Calculated properties

Task: estimate the PBE result for a FeCl2(100) slab (space group P42/mnm) (5.9 Å thick film) (remark: not the ground state; doubtful).
Answer: density of states N(E) averaged over approximately E_F ± 0.2 eV 0.848 states/eV per atom

Task: estimate the r²SCAN0 result for a neutral nitrogen-site vacancy in Ge2SiN4 (space group I-42d) (supercell size: 28 atoms).
Answer: computed largest energy gap near the Fermi level 1.881 eV and computed HOMO-LUMO gap 0.000 eV

Task: estimate the PET-OMat-S (machine-learned potential) result for Ag3TaS2Te2 (space group Cmm2).
Answer: formation energy -0.40 eV atom⁻¹

Task: estimate the PBE result for a carbon dopant on a nitrogen site in a sheet of BN (1/16 substitution).
Answer: conduction band minimum below the vacuum level 4.85 eV

Q: What does r2SCAN give for a silicon dopant on an arsenic site (next to 1 Al and 3 Ga) in CuPt-ordered Ga0.5Al0.5As (1/14 substitution)?
A: The computed largest energy gap near the Fermi level is 1.182 eV and the computed HOMO-LUMO gap is 0.000 eV.

Q: What does PBE give for a neutral Zr-on-Ba antisite in cubic BaZrO3 (space group Pm-3m) (40-atom cell) (remark: doubtful)?
A: The net spin magnetic moment per cell is 0.221 Bohr magnetons and the maximum local spin moment is 0.130 Bohr magnetons.

Task: estimate the PBEsol result for a neutral silicon-on-germanium antisite defect in Mg2GeSiN4 (space group Pc) (supercell size: 32 atoms).
Answer: average nearest-neighbor outward relaxation at the defect site -0.099 Å and displacement d_max of the most displaced host atom 0.109 Å

Task: estimate the PBEsol result for a neutral titanium-site vacancy (site 1 of 3) in NbTi3C2Si2 (space group Pmm2) (supercell size: 32 atoms).
Answer: density of states N(E) averaged over approximately E_F ± 0.4 eV 0.652 states/eV per atom

Task: estimate the PBEsol result for the (100) surface of GaAl2As3 (space group I-4m2) (8.0 Å film).
Answer: mean nearest-neighbour distance 2.443 Å, film thickness measured between the outermost atomic centers 6.565 Å and closest atom–atom distance 2.430 Å

Task: estimate the PBE+D3(BJ) result for ordered HfSe0.75S1.25 (space group Cm).
Answer: volume per atom 22.7 Å^3/atom

Task: estimate the PBE result for an AgCu3O2(0001) slab (space group R-3m) (9.2 Å thick film).
Answer: specific surface energy 0.18 J/m2

Q: What does HSE03 give for a two-dimensional (2D) nanosheet of W2MoTe3Se3 (remark: doubtful)?
A: The conduction band minimum below the vacuum level is 3.61 eV.